Relaxed structures from a DFT study of interstitial H near the interface of amorphous Al2O3 on amorphous Si3N4

They can include metastable forms and reference structures, such as a clean host or a free molecule. Learned potentials proposed many of the starting structures, and made any amorphous part.

A periodic cell (Al104HN144O156Si108, charge +1), relaxed in HSE06:
513
Lattice="11 11 0 -11 11 0 0 0 22.616" pbc="T T T"
Si 0.877 6.207 0.119
Si 0.882 17.193 0.143
O 0.125 4.749 0.237
Si -5.161 12.125 0.229
Si 5.835 12.159 0.24
N -4.37 13.661 0.221
N 6.615 13.691 0.223
O 0.108 15.738 0.222
N 4.522 4.771 0.271
N 4.525 15.849 0.271
N -0.269 1.924 0.413
N 0.123 10.232 0.439
N -0.269 12.925 0.408
N 0.136 21.237 0.449
O 0.021 7.528 0.499
O 0.014 18.516 0.505
Si -0.869 8.887 0.713
Si -0.836 19.888 0.734
N 2.273 3.224 0.789
Al -8.982 9.904 0.758
Al 1.999 9.905 0.753
N 2.286 14.226 0.779
Si -4.994 15.159 0.779
Si 5.997 15.208 0.762
Al -2.205 2.373 0.965
Al -2.205 13.36 0.965
N 2.26 6.064 1.079
O -2.393 11.559 1.107
O 8.596 11.562 1.11
Si -7.824 12.75 1.074
Si 3.17 12.747 1.073
N 2.198 17.032 1.179
Si 3.14 4.608 1.283
N -9.024 11.621 1.331
N 1.964 11.619 1.327
Si 3.15 15.616 1.283
Si 3.372 7.326 1.369
N -4.098 9.127 1.393
N 6.903 9.144 1.398
Si 3.302 18.316 1.412
Si 0.31 0.66 1.518
Si 0.295 11.656 1.511
N -2.231 6.044 1.665
N -2.229 17.036 1.662
N -4.931 11.569 1.809
N 6.061 11.579 1.815
N -8.518 8.681 2.023
N 2.539 8.679 1.983
Si -3.498 10.698 1.992
Si 7.496 10.725 2.018
N -4.57 4.668 2.34
N -1.495 8.986 2.264
N -4.567 15.649 2.343
N -1.491 19.986 2.272
N -6.313 6.998 2.391
N 4.718 6.987 2.376
Si -5.151 8.344 2.531
Si 5.872 8.339 2.54
N -6.95 12.887 2.545
N 4.042 12.88 2.543
Si -2.36 7.495 2.623
Si -2.332 18.482 2.63
N -2.172 3.166 2.681
Si -2.856 4.747 2.666
N -2.166 14.162 2.68
Si -2.849 15.74 2.668
N 3.667 4.496 2.967
N 3.677 15.487 2.97
N -0.072 0.319 3.148
N -6.174 9.585 3.128
N 4.85 9.573 3.143
N -0.07 11.312 3.142
Si -6.115 11.398 3.051
Si 4.874 11.396 3.059
Si 5.102 5.451 3.171
Si 5.099 16.46 3.171
N -3.92 7.476 3.349
N 7.103 7.47 3.346
Si -7.814 9.287 3.465
Si 3.207 9.273 3.454
Si -1.3 10.128 3.589
Si 9.704 10.131 3.596
N -2.905 10.783 3.636
N 8.098 10.789 3.649
Si -7.632 13.94 3.718
Si 3.372 13.941 3.717
N 2.874 10.944 3.882
N -8.14 10.957 3.896
N 1.685 2.511 3.972
Si 1.347 11.831 4.044
N 1.69 13.502 3.971
N 0.358 4.933 4.124
N -1.536 7.21 4.052
Si -9.661 11.841 4.058
N 0.362 15.922 4.128
N -1.506 18.206 4.053
Si -2.141 3.112 4.44
N -2.576 4.97 4.447
Si -2.136 14.106 4.438
N -2.574 15.97 4.446
N -5.385 11.726 4.546
N 5.614 11.727 4.549
Si -0.855 5.825 4.692
Si -3.763 6.435 4.713
Si -0.843 16.817 4.7
Si -3.758 17.429 4.715
N -5.303 5.642 4.79
N -5.303 16.643 4.786
Si 0.706 3.576 4.976
Si -3.781 11.443 4.973
Si 7.217 11.448 4.986
Si 0.711 14.565 4.977
N -8.249 8.8 5.116
N 2.759 8.788 5.103
N -0.96 9.501 5.158
N -0.958 20.502 5.164
N -3.315 13.196 5.29
N 7.683 13.198 5.295
N -6.975 13.8 5.343
N 4.025 13.798 5.345
N -0.767 2.802 5.495
N -0.763 13.795 5.494
Si -1.673 7.978 5.597
Si -8.272 10.496 5.595
Si 2.737 10.485 5.586
Si -1.663 18.973 5.596
N -9.828 11.238 5.68
N 1.181 11.223 5.664
Si -6.104 12.399 5.895
Si 4.895 12.401 5.899
N -3.37 7.475 6
N -3.363 18.475 5.996
N -0.744 6.686 6.212
N -0.743 17.68 6.219
N -3.787 10.314 6.338
N 7.211 10.312 6.345
Si -0.113 10.414 6.348
Si 5.2 5.527 6.417
Si 5.198 16.529 6.417
Si -0.117 21.418 6.358
N 1.496 3.73 6.512
Si 2.953 7.827 6.476
N 1.497 14.725 6.514
Si 2.949 18.832 6.482
N -7.18 11.287 6.616
N 3.821 11.283 6.614
Si 3.165 3.443 6.692
N -6.375 7.238 6.716
N 4.632 7.236 6.713
Si 3.167 14.443 6.693
Si -3.816 13.908 6.807
Si 7.182 13.91 6.811
N -1.247 11.506 7.041
N 9.746 11.509 7.046
N 3.787 4.956 7.051
Si -3.816 8.674 7.084
Si 7.188 8.671 7.085
N 3.785 15.956 7.053
Si -0.961 2.173 7.169
N 1.847 6.731 7.235
N -4.948 12.646 7.178
N 6.053 12.643 7.181
Si -0.959 13.17 7.168
N 1.845 17.733 7.242
N -4.715 15.385 7.255
N 6.282 15.385 7.258
Si -2.624 10.696 7.537
Si 8.372 10.695 7.545
Si 0.167 6.504 7.574
N 0.455 9.418 7.614
Si 0.168 17.503 7.583
N 0.452 20.421 7.624
N -2.207 8.998 7.661
N 8.793 8.998 7.668
N -2.375 2.883 7.822
N -7.808 8.984 7.834
N 3.194 8.982 7.824
N -2.373 13.883 7.818
Si 0.879 3.924 8.137
N -7.506 13.526 8.121
N 3.497 13.524 8.12
Si 0.881 14.922 8.138
Si 2.936 5.836 8.244
Si -6.441 7.999 8.236
Si 4.562 7.999 8.233
Si -7.47 11.833 8.215
Si 3.53 11.831 8.213
Si 2.937 16.836 8.247
N 0.256 2.379 8.473
N -0.305 5.07 8.471
N 0.257 13.377 8.473
N -0.303 16.068 8.477
N -4.817 8.434 8.556
N 6.186 8.43 8.559
Si -0.832 8.859 8.612
Si -9.17 9.649 8.631
Si 1.831 9.647 8.623
Si -0.834 19.858 8.621
N -8.95 11.318 8.818
N 2.049 11.316 8.812
Si -4.731 12.117 8.815
Si 6.267 12.116 8.82
N -0.323 7.364 8.973
N 7.618 11.049 9.05
N -3.379 11.051 9.041
Si -4.961 15.068 9.027
Si 6.037 15.069 9.029
N -0.328 18.362 8.979
N 2.15 4.597 9.073
N 2.152 15.594 9.074
N 3.826 6.886 9.384
N -6.225 11.482 9.366
N 4.772 11.481 9.37
N 3.826 17.885 9.389
Si -2.71 3.249 9.479
Si -2.708 14.25 9.475
Si 3.264 3.426 9.59
N -3.497 4.816 9.582
N -4.296 13.555 9.563
N 6.702 13.555 9.567
Si 3.267 14.425 9.59
N -3.497 15.817 9.582
Si 1.188 1.533 9.677
Si 1.19 12.531 9.675
Si -0.414 6.027 9.952
N -1.077 9.796 9.963
N -6.332 15.31 9.999
N 4.668 15.31 10.002
Si -0.41 17.025 9.958
N -1.082 20.792 9.974
Si -4.805 8.444 10.289
Si 6.195 8.443 10.295
N 1.613 9.148 10.258
N 1.609 20.148 10.265
Si -2.609 10.332 10.426
Si 8.388 10.332 10.437
N 2.343 2.443 10.627
N 2.347 13.439 10.625
Al -7.926 8.121 10.696
Al 3.073 8.12 10.692
N -1.654 3.072 10.82
O -4.699 6.755 10.843
O 6.302 6.754 10.846
N -6.295 9.109 10.847
N 4.704 9.107 10.848
N -1.65 14.073 10.815
Si -3.335 5.745 10.902
O -1.78 6.171 10.928
Si 0.306 10.045 10.948
Si -6.41 10.854 10.934
Si 4.589 10.851 10.938
Si -3.335 16.742 10.904
O -1.777 17.161 10.937
N 0.277 0.834 10.975
Al 4.57 5.811 11.032
N 0.28 11.834 10.975
Al 4.57 16.81 11.037
Si 0.303 21.046 10.955
O 0.718 5.912 11.069
O 0.725 16.916 11.072
N -3.521 9.054 11.192
N 7.474 9.057 11.208
Si -1.156 1.602 11.564
Si -1.155 12.603 11.561
N -2.336 11.43 11.67
N 8.661 11.431 11.679
O 3.438 6.904 11.939
O -7.732 11.104 11.935
O 3.271 11.102 11.947
O 3.439 17.906 11.945
N -5.318 11.442 12.111
N 5.682 11.433 12.121
Al -8.35 12.756 12.309
Al 2.651 12.76 12.308
Al -1.772 4.018 12.41
O -3.339 4.983 12.439
O -0.006 9.574 12.417
Al -1.765 15.021 12.406
O -3.338 15.982 12.444
O -0.012 20.581 12.426
O 4.959 5.173 12.802
Al 0.936 5.798 12.767
O 4.962 16.169 12.804
Al 0.944 16.803 12.77
Al -3.646 11.311 12.88
Al 7.354 11.303 12.891
Al -3.707 8.47 12.968
Al 7.291 8.473 12.986
O -7.015 13.769 13.085
O 3.986 13.762 13.093
O -1.176 2.333 13.181
O -1.181 13.335 13.176
O -0.441 4.713 13.263
O -0.434 15.715 13.26
O 1.978 4.438 13.352
Al -6.276 10.245 13.37
Al 4.714 10.244 13.373
Al -5.653 12.757 13.421
Al 5.349 12.753 13.429
O 1.988 15.444 13.355
O -4.841 7.245 13.474
O 6.157 7.245 13.48
Al -6.701 7.262 13.475
Al 4.296 7.258 13.47
O 1.427 1.701 13.707
O 1.142 7.184 13.714
Al -1.075 9.731 13.693
O 1.426 12.71 13.703
O 1.132 18.188 13.722
Al -1.073 20.729 13.71
Al -4.514 5.496 13.815
O -2.131 8.276 13.797
Al -4.517 16.496 13.813
O -2.135 19.276 13.818
Al 0.613 3.355 13.905
Al 3.672 4.405 13.929
O -7.071 8.867 13.918
O 3.923 8.862 13.919
O -4.386 9.857 13.882
O 6.605 9.856 13.912
O -3.92 12.783 13.916
O 7.081 12.777 13.92
Al 0.624 14.367 13.912
Al 3.681 15.406 13.938
O -2.26 10.914 14.245
O 8.733 10.905 14.259
O -6.521 11.589 14.472
O 4.501 11.578 14.492
O 3.815 6.168 14.776
Al -2.201 12.718 14.827
Al 8.79 12.71 14.83
O 3.815 17.17 14.779
O 0.263 9.867 14.878
O 0.266 20.863 14.889
Al 0.864 8.202 15.006
Al -10.011 11.533 15.044
Al 0.981 11.54 15.032
Al 0.874 19.201 15.023
O -3.145 5.974 15.081
O -3.149 16.978 15.095
O -5.046 15.285 15.157
O 5.954 15.284 15.157
Al -2.195 7.428 15.392
Al -2.191 18.427 15.408
O -2.269 3.419 15.484
Al -3.532 10.264 15.541
O -2.251 14.429 15.486
Al 7.446 10.265 15.569
O -0.511 1.252 15.706
O 0.543 3.553 15.685
O 3.381 3.687 15.661
O -0.504 12.267 15.703
O 0.551 14.574 15.69
O 3.387 14.683 15.665
O -0.486 7.398 15.949
O -0.484 18.401 15.967
O -8.671 11.13 16.102
O 2.318 11.138 16.093
Al -3.538 4.579 16.183
Al 3.073 6.764 16.218
O 2.174 8.282 16.189
Al -6.745 11.259 16.187
Al 4.235 11.261 16.198
Al -3.533 15.566 16.171
Al 3.096 17.765 16.236
O 2.189 19.281 16.199
O -2.903 8.774 16.328
O 8.076 8.765 16.355
O -4.97 10.693 16.43
O -2.835 11.869 16.419
O 8.139 11.865 16.422
O 6.014 10.645 16.525
Al -6.059 14.462 16.492
Al 4.95 14.467 16.504
Al -0.949 3.572 16.633
O 1.733 5.678 16.566
Al -0.934 14.577 16.648
O 1.748 16.686 16.597
Al 1.959 3.93 16.678
Al 1.972 14.936 16.689
O -6.12 12.763 16.878
O 4.892 12.757 16.876
Al 0.151 6.286 17.165
Al 2.285 9.727 17.245
Al 0.165 17.294 17.186
O -1.229 5.184 17.322
Al -8.671 9.722 17.257
Al -1.098 11.815 17.346
Al -4.386 12.29 17.272
Al 6.62 12.325 17.306
O -4.167 14.172 17.339
Al 9.912 11.812 17.354
O 6.815 14.2 17.367
O -1.221 16.191 17.35
O -4.208 5.679 17.561
O 4.118 6.813 17.647
O -7.02 10.117 17.582
O 3.936 10.105 17.576
O -4.216 16.657 17.58
O 4.145 17.822 17.647
O -1.418 2.491 17.957
O -1.408 13.494 17.966
O -1.455 10.203 18.053
O 9.562 10.199 18.061
O -6.428 15.153 18.098
O 4.543 15.155 18.096
Al 5.808 6.942 18.205
Al -5.159 6.977 18.218
Al -2.803 8.961 18.214
Al 8.223 8.956 18.22
O 1.504 3.438 18.318
O -4.646 8.612 18.297
O 1.495 14.426 18.313
O 0.477 0.821 18.361
O 6.345 8.573 18.389
O 0.474 11.809 18.357
O 1.296 9.266 18.581
Al -5.59 10.105 18.628
Al 5.409 10.127 18.553
O 1.339 20.279 18.597
Al -4.66 15.262 18.716
O 0.831 6.433 18.774
O -2.037 7.446 18.817
O -4.303 11.39 18.833
O 6.712 11.391 18.849
Al 6.295 15.344 18.751
O 0.804 17.444 18.806
O -2.023 18.447 18.827
Al 3.599 6.246 19.283
Al -0.052 10.295 19.273
Al 3.66 17.223 19.289
Al -0.013 21.302 19.285
Al 1.472 1.92 19.422
Al -1.841 5.778 19.384
Al 1.469 12.917 19.415
Al -1.812 16.765 19.367
Al -1.802 3.167 19.509
Al -1.783 14.147 19.53
O -3.098 4.477 19.605
Al -6.987 14.381 19.65
O -3.083 15.463 19.597
O -7.739 12.806 19.702
O 3.261 12.799 19.691
Al 4.012 14.378 19.659
O -0.67 4.485 19.752
O -5.628 6.155 19.824
Al 1.218 7.825 19.829
O -0.659 15.473 19.777
Al 1.279 18.826 19.85
Al 1.086 4.801 19.899
O 5.3 6.242 19.887
Al 1.098 15.81 19.92
O 2.942 4.803 19.984
O 3.027 7.738 19.994
O 2.94 15.799 19.977
O 3.086 18.724 19.99
O 8.021 9.446 20.082
O -3.004 9.452 20.07
O 4.505 10.166 20.117
O -6.487 10.171 20.157
O 5.696 14.429 20.196
O -5.303 14.462 20.204
Al -3.11 11.287 20.294
Al 7.908 11.312 20.285
H 6.421 8.33 20.424
O -0.163 8.791 20.398
O -2.896 13.085 20.357
O 8.119 13.1 20.36
O -0.12 19.793 20.406
O -1.214 11.269 20.452
O 9.788 11.259 20.459
Al -1.81 8.188 20.601
Al -1.754 19.183 20.607
O -9.601 11.528 20.695
O 1.407 11.531 20.7
O 1.026 3.149 20.914
O 1.037 14.14 20.915
Al -7.672 11.353 20.963
Al 3.325 11.369 20.951
O 1.104 6.318 21.124
O -1.931 6.458 21.087
Al 4.035 8.732 21.116
O -1.935 17.457 21.083
Al -6.899 8.71 21.172
Al -3.772 14.403 21.228
Al 7.219 14.418 21.224
O 1.134 17.317 21.152
O 6.043 8.248 21.317
O -5.09 8.099 21.466
Al -0.062 0.515 21.706
Al -0.062 11.515 21.697
Al 5.25 6.148 21.806
O -4.253 11.057 21.793
O 6.771 11.099 21.794
Al -5.678 6.343 21.855
O -8.121 9.777 21.889
O 2.867 9.77 21.886
O -4.167 5.271 22.212
Al -3.949 9.24 22.192
O -4.18 16.257 22.209
O -2.21 3.745 22.282
O -2.137 8.783 22.281
Al 7.167 9.363 22.253
O -2.216 14.739 22.276
O -2.096 19.802 22.284
N -6.807 12.216 22.402
N 4.191 12.205 22.402
Al -2.297 5.497 22.53
O -7.085 7.456 22.489
O 4.127 7.479 22.455
Al -2.276 16.488 22.527
Si 0.782 3.256 22.573
Si 0.789 14.252 22.571
